Formula, Space group, System, Theory, Remark, Result
Au₂Ag₃In₃, Pmm2, -, PBEsol, -, unit-cell parameter a 3.146 Å; lattice constant b 9.408 Å; lattice constant c 5.064 Å; density ρ 11.77 g/cm^3; mean NN distance 2.886 Å; minimum distance from In to its nearest neighbors 2.869 Å
Si₃C₅, P4̄3m, biaxially strained by -1.5% in the (001) plane, SevenNet-l3i5 (machine-learned potential), without LO-TO splitting, top zone-centre optical mode 863 cm⁻¹